{"formula": "B2 IrAl", "case": "+1% uniaxial strain along [110]", "xc": "MS1", "remark": "doubtful", "DOS within ~0.2 eV of EF [states/eV per atom]": 0.302, "mean Fermi velocity ⟨vF⟩ [10⁵ m/s]": 4.122}
{"formula": "SrTaO3", "sg": "I4/mcm", "xc": "r²SCAN-L", "DOS within ~0.2 eV of EF [states/eV per atom]": 0.244}
{"formula": "CuZr", "sg": "Pm-3m, cubic", "case": "+4.5% uniaxial strain along [111], other dimensions held", "xc": "AM05", "DOS within ~0.2 eV of EF [states/eV per atom]": 1.435, "mean Fermi velocity ⟨vF⟩ [10⁵ m/s]": 2.852}
{"formula": "BaLi2Pd", "sg": "Cmcm, orthorhombic", "xc": "GAM", "DOS within ~0.2 eV of EF [states/eV per atom]": 0.474}